Computed values

Sn3O4 (P21/c)
functional: HSE06
remark: doubtful: it includes the strain energy of another functional's geometry
enthalpy of formation: -1.5 eV per atom